An ordered monolayer of the sulfonic acid C8H18O3S (R-SO3H → RSO3* + H*, R = octyl, H* on a surface anion) on clean AlN(101̄0) surface (4.32 molecules per nm², 2 per cell) was studied in r²SCAN+rVV10 on rev-vdW-DF2 geometries (remark: not checked against measurements), where its energy of reaction per attached molecule starting from the unfunctionalised substrate and the gas (negative if downhill) equals -5.22 eV.
Within r²SCAN, Ir_i in amorphous CaMgSi₂O₆ (Fermi level at mid-gap) (remark: not checked against measurements; a learned potential made the glass) is found to have a lowest-energy charge state of 0.00 e.
Within r²SCAN, an O atom (bonded to 2 Ga and 1 Zn; 3.04 Å from the defect) at interstitial H (charge -1; as a hydroxyl; nearest metals Ga at 2.4 Å, Zn at 2.5 Å, Zn at 2.5 Å, Ga at 2.6 Å and Ga at 2.7 Å) in amorphous Ga-Zn oxide (Ga:Zn = 5:1) (remark: such values missed their lab check; a learned potential made the glass; metals trap two of the electrons; includes a lasting rearrangement of the glass) is found to have an electric quadrupole coupling constant C_Q of the O-17 nucleus of 4.96 MHz and an asymmetry parameter η of the electric field gradient tensor of 0.59.
The reaction NH2* → NH* + H* (ligand's decomposition on a metal; following NH3 → NH2* + H) on adsorbate-free Cu(111) (0.88 nm² cell) was studied in r²SCAN+rVV10, where its qB(reacting N, TS) equals -1.12 e and its qB(reacting H, TS) equals -0.02 e.
diffusion of the interstitial N along the (114)[1-10] symmetric tilt grain boundary in C11b WSi2 was studied in RPBE (remark: not checked against measurements), where its [11̄0] migration barrier equals 1.49 eV, its [221̄] migration barrier equals 1.49 eV, its lowest-direction migration energy relative to bulk equals 0.68 eV and its migration barrier in the easiest direction minus the bulk's, plus the segregation energy equals -1.42 eV.
the H-transfer step SiHN(C(CH₃)(NCH(CH₃)₂))(CH(CH₃)₂)* → SiN(C(CH₃)(NCH(CH₃)₂))(CH(CH₃)₂)* + H* on the Ni/Si-terminated NiSi(010) surface (axes b < a < c) was studied in rev-vdW-DF2 (remark: not checked against measurements; the surface itself rearranges), where its ΔE_rxn (species adsorbed separately) equals -0.54 eV.
Within r²SCAN, the 14 O atoms (those within 4 Å of the defect) at an O vacancy (charge +2; the missing O was bonded to 2 In, 1 Ga and 1 Zn; nearest metals In at 2.3 Å, In at 2.3 Å, Ga at 2.3 Å, Zn at 2.4 Å and Ga at 3.6 Å) in amorphous indium gallium zinc oxide with an atomic ratio of In:Ga:Zn = 3:2:1 (remark: not checked against measurements; a learned potential made the glass; includes a lasting rearrangement of the glass; without the cell's charged background, about 0.2 eV higher per unit of positive charge) is found to have a mean O 1s ΔBE (initial state, same atoms, defective minus defect-free) of 0.25 eV.
Within LAK on r²SCAN geometries, N-doped 4H-SiC (P6₃mc, 0.781% of Si sites substituted, 3.8×10²⁰ cm⁻³) (periodic array of neutral dopants, site beside 4 C (quasi-cubic), at the undoped r2SCAN lattice, site symmetry m, no spin-orbit coupling) (remark: not checked against measurements; another form is close in energy, and other methods may prefer it) is found to have a calculated second-lowest minority-spin in-gap impurity band, mean energy above the VBM of 2.33 eV, a calculated lower band edge of the second-lowest minority-channel impurity band in the gap above EV of 2.16 eV, a calculated upper edge of the second-lowest minority-spin in-gap impurity band relative to the VBM of 2.43 eV, an occupation of the second minority-spin in-gap impurity band counted up from the lowest of 0.0 %, a N site projection of the second-lowest impurity band in the minority-spin gap of 26 % and a projected weight on the nitrogen dopant's neighbours of the second-lowest minority-spin impurity band in the band gap of 34 %.